Calculated properties

With RPBE//rev-vdW-DF2, we obtain for the elementary step CH3OH* → CH2OH* + H* on the Rh(111) surface precovered by 2.5 Me-amd nm⁻² (1.57 nm² cell, Me-amd: N,N'-dimethylacetamidinate) (remark: it binds differently on the clean surface; the clean surface's cell may differ in width) a difference in gas-referenced transition-state energy between the covered and clean surfaces (covered − clean) of 0.27 eV.

Calculations on the band of the symmetric N-C stretch of CH3 bonded to N (one mode per cell) at the reacting site after the step N-H* + Mo(NtBu)2(NMe2)2 → N-Mo(NtBu)2(NMe2)* + HNMe2 on β-Si3N4(0001) with 6.0 NH2/nm² and 6.0 NH/nm² (supercell cross-section 1.5 nm²) with rev-vdW-DF2 (remark: not checked against measurements; the product may have lower forms) yield an out-of-plane IR intensity per cell of 0.9 km/mol.

Calculations on a surface Ti atom (bonded to 5 O, and to F of the adsorbate; 0.8 Å below the adsorbate-free surface's top heavy atom) beside intact adsorbed BF3 on clean anatase-TiO2(101) slab (surface concentration Γ = 0.86 nm⁻²) with PBEsol ΔSCF on r2SCAN+rVV10 geometries (remark: its lab check passed, but had no case like this; less sure for a transition metal in a compound) yield a Ti 2p3/2 binding energy shift relative to the substrate peak of 0.21 eV.

Calculations on an O atom (bonded to H and C, and to Hf of the surface; donating an H bond to O) of intact adsorbed EtOH on bare amorphous HfO2 (coverage 0.84 per nm²) with r2SCAN ΔSCF on r2SCAN+rVV10 geometries (remark: its lab check passed, but had no case like this; one small patch, and a learned potential made the glass; at best metastable, as a reacted form is lower) yield a binding energy Eb of the oxygen 1s level with respect to the vacuum level of the surface without adsorbates (calibrated to one measured line) of 537.87 eV, an O 1s binding energy shift relative to the substrate peak of 2.26 eV, an O 1s XPS shift due to initial-state effects, measured from the substrate's own peak of 1.22 eV and a final-state (screening) contribution to the O 1s binding energy shift from the substrate line of 1.04 eV.

Calculations on the F-F pair (F_{O}–F_{O}) in zircon-type ZrSiO4 (charge +1, spin 1/2, about C2 symmetry, nucleus: O with 1 Si at 1.64 Å and 2 Zr at 2.14 to 2.33 Å, 2.33 Å from the atom with the most spin, mean of 2 alike) with r2SCAN on HSE06 geometries (remark: this charge is never the stable one) yield a CQ(¹⁷O) of -2.86 MHz and a site spin magnetisation (Voronoi-cell integration) of 0.012 electrons.

With optB88-vdW//rev-vdW-DF2, we obtain for SiHCl3* → SiCl3* + H* on Ni/Si-terminated NiSi(111) with 1.7 preadsorbed CH2CHCH2 per nm² (cell cross-section 1.16 nm^2) (remark: the same calculation in rev-vdW-DF2 missed its lab check on clean surfaces' barriers; any barrier to entering the layer is left out) an ETS relative to the gas-phase reactant of -0.32 eV.

With rev-vdW-DF2, we obtain for a single H atom adsorbed on monolayer 1T-ZrS2 (remark: not checked against measurements) an energy change on adsorbing an isolated atom on the surface (negative if bound) of -1.761 eV.

Calculations on a nickel adatom on platinum (111) (not reacted with the substrate) with RPBE (remark: the same calculation in r2SCAN+rVV10 missed its lab check) yield an energy required to remove the adatom from the surface to vacuum as a free atom of 3.39 eV.

Calculations on gaseous CuCp(SMe2) (name: (cyclopentadienyl)(dimethyl sulfide)copper) with G0W0@ωB97X-D3(BJ)//ωB97X-D3(BJ) (remark: not checked against measurements) yield a negative of the energy of occupied level 7 relative to vacuum, counted from the highest, degenerate levels grouped of 12.3 eV, a negative of the energy of occupied level 8 relative to vacuum, counted from the highest, degenerate levels grouped of 12.9 eV, a negative of the energy of occupied level 9 relative to vacuum, counted from the highest, degenerate levels grouped of 12.9 eV, a negative of the energy of occupied level 10 relative to vacuum, counted from the highest, degenerate levels grouped of 13.6 eV, a negative of the energy of occupied level 11 relative to vacuum, counted from the highest, degenerate levels grouped of 15.0 eV and a negative of the energy of occupied level 12 relative to vacuum, counted from the highest, degenerate levels grouped of 15.4 eV.

With r²SCAN, we obtain for F trapped at a vacancy of N in VN (P-6m2) (F next to 6 V and 8 N) a QTAIM atomic charge q(F) of -0.80 e and a V_Bader(F) of 7.9 Å³.

Calculations on an O atom (neighbours Ga at 1.92 Å (which has 3 O), Zn at 1.93 Å (3 O), Zn at 1.94 Å (4 O), Zn at 2.08 Å (4 O); 2.83 Å from the defect) at an O vacancy (charge 0; the missing O was bonded to 2 Ga and 1 Zn; nearest metals Ga at 1.5 Å, Ga at 1.6 Å, Zn at 1.9 Å, Zn at 3.1 Å and Ga at 3.7 Å) in a-InGaZnO4 (low density, 5.24 g/cc) with r2SCAN with a full core hole (remark: such values missed their lab check; a learned potential made the glass) yield an O K-edge absorption onset shift relative to the same atom without the defect of -0.44 eV and a centre-of-gravity shift of the O K-edge absorption spectrum with respect to the same atom in the defect-free cell of -0.12 eV.

With RPBE, we obtain for Pd2Al3 (P-3m1) (D513 structure, in shear on (0001) along [-12-10], other stresses relaxed) (remark: not checked against measurements; the indices depend on the axes' setting, which may be turned 180° about c from the usual one) an engineering shear strain γ at the ideal shear strength of 16.9 %.

Calculations on a C atom (bonded to H and 2 C, and to Al of the surface) of intact adsorbed phenol on bare RuAl(110) (coverage 1.00 per nm²) with r2SCAN ΔSCF on r2SCAN+rVV10 geometries (remark: not checked against measurements) yield a core-level C 1s binding-energy shift (relative to C bonded to H and 2 C in gaseous phenol, a mean over 2 such atoms, after adding the adsorbate-free surface's work function) of -1.16 eV, an initial-state part of the C 1s shift (relative to C bonded to H and 2 C in gaseous phenol, a mean over 2 such atoms, after adding the adsorbate-free surface's work function) of 1.68 eV and a final-state (screening) part of the C 1s shift (relative to C bonded to H and 2 C in gaseous phenol, a mean over 2 such atoms, after adding the adsorbate-free surface's work function) of -2.84 eV.

Calculations on the C-Cu pair (C_{O}–Cu_{i}) in alpha-quartz silicon(IV) oxide (charge +2, spin 1/2, about C1 symmetry, nucleus: Cu with 2 O at 1.86 to 1.89 Å and 1 C at 2.11 Å, part of the defect, 2.11 Å from the atom with the most spin) with DD-PBE0 on HSE06 geometries (remark: may be spin-contaminated) yield a site spin magnetisation (Voronoi-cell integration) of -0.602 electrons.

With r2SCAN+rVV10, we obtain for the reaction O-Ga(NMe2)2* + H2O → O-Ga(NMe2)(OH)* + HNMe2 (co-reactant's ligand exchange; following O-H* + Ga(NMe2)3 → O-Ga(NMe2)2* + HNMe2; the grafted Ga is bonded to two O of the surface) on hydroxylated bixbyite In2O3(111) with 3.4 bridging OH/nm² (periodic surface cell, 1.78 nm²) a transition-state interatomic distance of the H–N bond made in the reaction of 1.29 Å, a transition-state interatomic distance of the Ga–O bond made in the reaction of 2.15 Å, a R(O-H) in the transition-state geometry, bond broken of 1.22 Å, a R(Ga-N) in the transition-state geometry, bond broken of 2.01 Å and a lower bound on the TS imaginary frequency of 911 1/cm.

Calculations on the C-Ge pair (C_{N}–Ge_{Al}) in wurtzite aluminium nitride (P6_3mc, no. 186) (charge -2, atom: Ge with 1 C at 1.96 Å and 2 N at 2.06 Å, part of the defect) with PBEsol ΔSCF on r2SCAN geometries (remark: such values missed their lab check) yield a Ge 2p core-level binding energy shift relative to substitutional Ge on the Al site in charge state +1 of -3.58 eV.

Calculations on a short-circuited RuO2(100)/Hf0.5Zr0.5O2(001)/RuO2(100) capacitor with a polar Pca2_1 film and O-terminated electrodes (8 cation planes thick, ordered alloy, rutile RuO2 strained to fit the film, abrupt single-domain model, polarization counted from cubic fluorite, with 1/2 N added for each outermost cation at its top interface) with PBEsol with a finer k-mesh on r2SCAN+rVV10 geometries (remark: not checked against measurements; an energy is sensitive to spin) yield a net energy change on reversing the polarization from down to up of -0.55 J/m².

Calculations on Ge-doped α-Ga2O3 (R-3c) with 3.12% of the Ga sites substituted (1.3×10²¹ cm⁻³) (periodically repeated neutral dopants, lattice constants fixed at the undoped r2SCAN values, no SOC) with LAK on r2SCAN geometries (remark: not checked against measurements) yield a VBM shift upon doping, with host-core alignment of -0.040 eV, a retained spectral weight at the valence band maximum (VBM) of 98 %, a Ge share of the VB edge of 0.0 %, a ΔE_CBM (doped minus undoped, host cores aligned) of -0.139 eV, a spectral weight retained by the conduction band edge of 98 % and a CBM weight on Ge of 3.7 %.

Calculations on the 48 Ga atoms in a-GaZnO (Ga:Zn = 2:1) (no defects, quench #5) with r²SCAN (remark: not checked against measurements; a learned potential made the glass) yield a mean initial-state Ga 1s BE shift of the 33 atoms with 4 O nearest neighbors (vs. the overall Ga mean) of 0.01 eV and a mean initial-state Ga 1s BE shift of the 15 atoms with 5 O nearest neighbors (vs. the overall Ga mean) of -0.02 eV.

Calculations on a Na-on-Cd substitution (Na_{Cd}) in Mg3CdTe4 (P-43m, no. 215) (ordered alloy) with DD-RSH-CAM (remark: a lower state may be missing; a further charge may be stable; this method missed its lab check) yield a most positive stable charge state of 1 e and a minimum stable charge state of -1 e.

With r2SCAN+rVV10, we obtain for a C atom (bonded to H, 2 C and Ru; one of 5 alike) of intact adsorbed RuCp2 on bare (110)-oriented molybdenum surface (surface concentration Γ = 0.89 nm⁻²) (remark: partly dissociated, with a bond stretched by over 18%) a bonded C–H distance of 1.08 Å, a shortest C–C bond of 1.41 Å, a maximum C–C bond length of 1.44 Å, a bonded C–Ru distance of 2.29 Å and a height relative to the topmost heavy atom of the surface before adsorption of 3.3 Å.

With r2SCAN-D4/SMD//B3LYP-D4, we obtain for the aqueous cleavage of the Ga-O bond of Ga(OH)2(H2O)-OIn(OH)2(H2O) (a cluster model of an oxide of In, Ga, Zn or Sn, such as IGZO or ITO) by oxalic acid (with 3 extra explicit water molecules and 1 M etchant, route where the new group first attaches to the metal) (remark: this method missed its lab check; the change with temperature is unreliable; the metal has fewer neighbors than in many solids, so may react far more easily than its film; the metal may hold too few waters; ωB97M-V's barriers on metals are below measured ones; forms with a further bridge, which can be much lower, were left out) a base-10 logarithm of the per-bond Eyring rate in s⁻¹ at 80 °C and an etchant concentration of 1 mol L⁻¹ of 5.2.

With DD-PBE0 on HSE06 geometries, we obtain for the Be–vacancy pair (Be_{C}–v_{C}) in carbon (Fd-3m, no. 227) (spin-1/2 center with charge -1, near-Cs symmetry) a summed spin population Σρ(Be) of -0.01 electrons and a summed spin population Σρ(C) of 1.01 electrons.

With HSE, we obtain for molybdenum on the nitrogen site in freestanding monolayer h-BN (remark: depends on the cell's size; not checked against measurements) a formation energy when neutral (from bcc Mo and N2 gas) of 9.94 eV.

Calculations on interstitial Ca in θ-Al2O3 (C2/m) (in the lowest form on its migration path) with r²SCAN (remark: not checked against measurements) yield a P_min (q = +2, EF at VBM), lowest principal value of the elastic dipole tensor Pij (P > 0 for expansion) of 15.8 eV, an intermediate principal double-force moment of the defect (elastic dipole, positive = expansive), charge +2, Fermi level at the top of the valence band of 19.6 eV and a most positive principal value of the elastic dipole tensor for charge state +2, Fermi level pinned at the VBM (positive for an expansive defect) of 39.5 eV.

Calculations on interstitial O near the interface of Hf0.5Zr0.5O2/SiO2 on Si(001) (0.1 Å into the amorphous Hf0.5Zr0.5O2 from interface 2, the first interface of SiO2 with Hf0.5Zr0.5O2, bonded to 1 Si + 2 Zr at charge 0, bonded to 1 Si + 2 Zr at charge -2) with HISS (remark: one site in one model; one charge is only metastable; the defect moves or rebonds away from this site; its depth differs with its charge; the same calculation in HSE06 missed its lab check) yield an ε(0/-2) − E_VBM, Si of -1.44 eV.

With HSE, we obtain for an N vacancy near the interface of SiO2 deposited on the polar faces of Al0.25Ga0.75N (0.7 Å into the Al0.25Ga0.75N from interface 2, the N face, (000-1), of Al0.25Ga0.75N against SiO2, at a site bonded to 1 Al + 2 Ga + 1 Si) (remark: one site in one model; the defect moves or rebonds away from this site; includes a wider rearrangement of the stack; its rebonding leaves an atom further out short of a bond; this method missed its lab check) a U_eff (q = +2) of -1.47 eV and a U_eff (q = +1) of 3.06 eV.

Calculations on an interstitial Fe defect in the near-interface region of model 2 of the SiO2/Si(001) stack (1.5 Å deep in the Si from interface 1, bonds to 4 O at charge +2 vs. 6 Si at charge -2) with r²SCAN (remark: one site in one model; includes a wider rearrangement of the stack; the defect moves or rebonds away from this site; a charge may be bound only by the small cell) yield an ε(+1/0) − E_VBM, Si of 0.23 eV.

With HISS + transition-state theory with r2SCAN prefactors, we obtain for interstitial H in amorphous In-Sn oxide (In:Sn = 5:1) (155-atom sample no. 6) (remark: a learned potential made the glass; the activation energy is too high, to judge by measurements on In-Ga-Zn oxides) an activation energy for defect diffusion (charge +1, 100–400 °C) of 1.35 eV and a base-10 logarithm of the diffusivity prefactor D0 in cm²/s in the +1 charge state, 100–400 °C of -1.0.

With r2SCAN+rVV10//rev-vdW-DF2, we obtain for the reaction CHCHCCHCH* → CHCHCCHC* + H* on Al/Cu-terminated η2-CuAl(001) (axes b < c < a) (remark: the same calculation in rev-vdW-DF2 missed its lab check) an Ea from the adsorbed reactant of 2.04 eV.

Calculations on the N-N pair (N_{O}–N_{O}) in hafnium zirconate (Pc, no. 7) (polar orthorhombic phase, Hf and Zr in alternate (001) planes, charge +3, spin 1/2, on the O site with 2 Hf and 1 Zr at a mean 2.11 Å and the O site with 2 Hf and 2 Zr at a mean 2.19 Å, about C1 symmetry, nucleus: Hf with 6 O at 1.96 to 2.35 Å and 2 N at 2.21 to 2.70 Å, 2.7 Å from the atom with the most spin) with r2SCAN on HSE06 geometries (remark: the isotropic part lacks core polarization) yield a ¹⁷⁷Hf isotropic hyperfine parameter a_iso of 66.5 MHz and a ¹⁷⁷Hf anisotropic hyperfine parameter b (A∥ = a + 2b) of 6.34 MHz.

With r2SCAN+rVV10, we obtain for polar o-ZrO2 co-doped on the cation sublattice with Sr (6.25%) and W (6.25%) (unstressed, one Zr28Sr2W2O64 SQS, +P to −P along the lowest unconstrained path located, 32 f.u. switched) a volume per cation site at the transition state of 34.78 Å³ and a calculated Eg (at the transition state) of 3.06 eV.